With DFT-r2SCAN, we obtain for As on Ga's site at the As core of the Frank partial of vacancy type in GaAs (space group F-43m) (Burgers vector 1/3⟨111⟩, line along ⟨110⟩, fault plane (111), lowest core structure found, one defect per 16.0 Å of line) a distance from As to its nearest atom (in the bulk, charge +1) of 2.55 Å, a Löwdin charge of As (in the bulk, charge +1) of 0.22 e and a Hirshfeld moment of As (in the bulk, charge +1) of 0.07 μB.

Calculations on an O atom (bonded to 1 Ga and 3 Zn; 3.33 Å from the defect) at interstitial H (charge +1; as a hydroxyl; nearest metals Zn at 2.5 Å, Ga at 2.5 Å, Ga at 2.5 Å, Ga at 2.6 Å and Zn at 2.8 Å) in a-GaZnO (Ga:Zn = 1:1) with DFT-r2SCAN (remark: not checked against measurements; a learned potential made the glass; includes a lasting rearrangement of the glass; without the cell's charged background, about 0.2 eV higher per unit of positive charge; with the core hole its sign may differ) yield an initial-state O 1s binding-energy shift (relative to its element's mean in the defect-free film) of -0.04 eV and an initial-state O 1s binding-energy shift (relative to the same atom without the defect) of -0.06 eV.

Calculations on the reaction of HF with Sn(OH)2F–OSn(OH)3 (model compound for SnO2) that cleaves the Sn–O linkage in aqueous solution (3 additional explicit water molecules, 1 M etchant, pathway in which the metal first binds the incoming group) with ωB97M-V/SMD//B3LYP-D4 (remark: this method missed its lab check; includes the metal's uptake of water; the metal may hold too few waters; forms with a further bridge, which can be much lower, were left out) yield a Gibbs energy of the intermediate relative to the separated reactants (with the bond whole and a new group other than water on the metal, 25 °C) of -134.4 kJ/mol and a Gibbs energy of the second transition state relative to the separated reactants (Sn-O breaks and H transfer, 25 °C) of -80.4 kJ/mol.

With a mean-field microkinetic model on RPBE//rev-vdW-DF2 (worse than guessing on published processes), we obtain for thermal ALD Rh on Rh(111), pulse sequence [RhCl(CO)2]2 → H2 (doses: 10 Pa for 2 s then 100 Pa for 10 s, with 5 s purges) (remark: this model missed its lab check; the model has no sink for the precursor's carbon, so any that stays limits growth; unlimited, CVD-like growth from an endless supply of gas) a net Rh growth per cycle (200 °C) of 14 atoms/nm² and a net Rh growth per cycle (300 °C) of 540 atoms/nm².

Calculations on cyclo-[C(CH)CCHCHCH] on Al-terminated Ni2Al3(10-11) with optB88-vdW//rev-vdW-DF2 (remark: the same calculation in rev-vdW-DF2 missed its lab check) yield a formation energy (against CH4(g) and H2(g)) of 6.03 eV.

With HSE06 ΔSCF on r2SCAN geometries, we obtain for an O atom (neighbours Ga at 1.89 Å (which has 5 O), Ga at 2.00 Å (5 O), Zn at 2.06 Å (5 O), Ga at 2.07 Å (5 O); 3.49 Å from the defect) at interstitial H (charge -1; as H on metal; nearest metals Ga at 1.6 Å, Ga at 2.7 Å, Ga at 3.2 Å, Ga at 3.2 Å and Zn at 3.4 Å) in a-GaZnO (Ga:Zn = 5:1) (remark: not checked against measurements; a learned potential made the glass; usually not the lowest form at this charge; includes a lasting rearrangement of the glass; without the cell's charged background, about 0.2 eV higher per unit of positive charge) a core-level O 1s binding-energy shift (relative to its element's mean in the defect-free film) of -0.75 eV.

With r2SCAN + T-matrix and Boltzmann transport, we obtain for a Ce substitutional on Ga in IGZO (ZnInGaO4) (space group R3m, No. 160) (ordered host, defect charge +1, carrier scattering of phonons omitted, direction-averaged) (remark: this method missed its lab check on dopants that give free carriers; the defect's scattering is probably a little low; the real, disordered material conducts heat much less well) a lattice thermal conductivity at 300 K (1e17 defects/cm³) of 24.0 W/(m K), a lattice thermal conductivity at 300 K (1e18 defects/cm³) of 23.9 W/(m K), a lattice thermal conductivity at 300 K (1e19 defects/cm³) of 23.0 W/(m K), a lattice thermal conductivity at 300 K (1e20 defects/cm³) of 18.9 W/(m K) and a lattice thermal conductivity at 300 K (1e21 defects/cm³) of 11.1 W/(m K).

With r2SCAN+rVV10, we obtain for the reaction Al-O + H2 → Al-H + H-O of one molecule with one Al-O bond in a-LaAlO3 (at one 1.71 Å bond picked for a low product, with the attacked Al bonded to 4 O, and the leaving O to 1 Al and 2 La at angles of 128° and 130° to the bond, in the product) (remark: a learned potential made the glass; other bonds change too; the molecule splits at another bond first; the attacked bond doesn't fully break) a distance from the attacked Al to the leaving O of 1.83 Å, a distance from the attacked Al to the molecule's attacking H of 1.71 Å, a distance from the molecule's attacking H to the transferred H of 3.27 Å and a distance from the leaving O to the transferred H of 0.99 Å.

Calculations on solid Pb(C13H22NS2)2 (C13H22NS2 has SMILES S=C([S-])N(C1CCCCC1)C1CCCCC1) (molecular crystal, space group P21/c, 4 formula units per primitive cell) with rev-vdW-DF2 yield a density of 1.686 g/cm³ and a lattice constant along the unique axis of 9.929 Å.

With rev-vdW-DF2, we obtain for WCl6 on silicon-terminated tetragonal WSi2(112) with a pre-existing N(CH3)2 coverage of 3.2 per nm² (surface cell area 1.24 nm²) (remark: this method missed its lab check on clean surfaces; it may split as it lands) an adsorption energy (negative if bound) of -2.14 eV.

With DFT-HSE06, we obtain for an In substitutional on Ti in tetragonal barium metatitanate (remark: the perfect host is probably unstable at 0 K; this charge state isn't settled) a distance from the In atom to its nearest neighbour, O (charge +1) of 2.09 Å and a displacement of the In atom from the lattice site (charge +1) of 0.07 Å.

Calculations on the gas-phase dissociation CoCp(CO)(thf) → CoCp(thf) + CO (thf: tetrahydrofuran) with ωB97M-V//ωB97X-D3(BJ) (remark: not checked against measurements; a ground state's spin is unsure) yield a bond dissociation energy at 0 K of 1.19 eV.

Calculations on a single Ru adatom on α-cristobalite SiO2(101) with 2.4 OSiMe3 and 2.4 OH per nm² (unreacted with the surface) with DFT-PBEsol (remark: the same calculation in r2SCAN+rVV10 missed its lab check; rests on an intact structure that is metastable against reacting with the surface) yield a binding energy against the free atom (positive if bound) of 1.72 eV.

With DFT-r2SCAN, we obtain for P on In's site next to P on In's site in zinc-blende InP (space group F-43m) (charge +2, Cs symmetry, local vibrational mode: the 9th highest of 12 found about its light atoms, in a phonon gap) (remark: the defect has a further local mode, which wasn't calculated; further local modes may be missing; may depend on the cell's size and k-points) a share of the mode's kinetic energy (on a P 2.29 Å from the defect's P, the higher in share of 2 such) of 0.03, a share of the mode's kinetic energy (on a P 2.29 Å from the defect's P, the lower in share of 2 such) of 0.03, a share of the mode's kinetic energy (on a P 2.28 Å from the defect's P) of 0.02 and an angle of the motion from a ⟨110⟩ direction (for the defect's P with the longer distance to its nearest P) of 2 degrees.

With r2SCAN+rVV10, we obtain for a short-circuited Pt(001)/BaTiO3(001)/Pt(001) capacitor with a tetragonal P4mm film (17 cation planes (TiO2 termination), fcc Pt in-plane strained to match the film, abrupt single-domain, top-side terminal cations entirely replaced by Nb, P up with the top interface on its head side) (remark: not checked against measurements) an out-of-plane polarization in the film's middle as a share of the bulk's of 106 %.

Calculations on the O2 interstitial in amorphous In-Ga oxide with a cation ratio of In:Ga = 3:1 (charge -2, as a peroxide ion, with O bonded to In at 2.24 Å, In at 2.37 Å, In at 2.39 Å, and O bonded to In at 2.21 Å, In at 2.24 Å) with DFT-r2SCAN (remark: a learned potential made the glass) yield a O-O bond length of 1.507 Å, a highest harmonic wavenumber of the defect's atoms, with the host held of 831 cm-1 and a mean Bader charge of that O of -0.73 e.